First-principles data

* ScSiGeTaO8 (I-4m2): optB88-vdW theoretical largest energy gap near the Fermi level 3.700 eV, theoretical energy separation between the highest filled and lowest empty states 3.700 eV
* (0 1 0)-oriented Y2CuAl3 surface (Cm), 4.4 Å slab: DFT-r2SCAN WF 4.00 eV
* LaPd2GaGe (P4/nmm): DFT-r2SCAN a 4.347 Å, c 10.31 Å
* ZrFePd4 (F-43m): PET-OMat-S (machine-learned potential) cell volume per atom 16.7 Å³ per atom
* (11-20)-oriented TaNbC2 surface (R3m), 4.6 Å slab: DFT-PBEsol WF 3.98 eV
* ZrCuGe2 (P4/nmm): DFT-PBEsol D(E) averaged from about 0.4 eV below to about 0.4 eV above EF 0.384 states/eV per atom
* W5Ag3 (Immm): PET-OMat-S (machine-learned potential) bulk modulus B0 203 GPa
* brownmillerite-type dicalcium aluminate, sodium substituting for calcium, 1 in every 8 substituted: DFT-HSE06 theoretical largest energy gap near the Fermi level 4.975 eV, theoretical energy separation between the highest filled and lowest empty states 0.000 eV
* Cu5Al4 (I4/mmm): DFT-r2SCAN theoretical bandgap energy 0.00 eV
* ZnSiO3 (zinc metasilicate) (Pnc2), (0 1 0) facet, 10.8 Å slab: DFT-HSE06 theoretical bandgap energy 4.63 eV
* CaBiS2Cl (C2/m), germanium substituting for bismuth, 1 in every 6 substituted: TM theoretical largest energy gap near the Fermi level 1.026 eV, theoretical energy separation between the highest filled and lowest empty states 0.574 eV
* Lu2Si2O7 (lutetium pyrosilicate) (C2/m), hafnium substituting for lutetium, 1 in every 6 substituted: DFT-HSE06 (remark: doubtful: differences from other cells or methods may come from unequal k-meshes, smearings or other settings) maximum atom-resolved spin moment 0.356 Bohr magnetons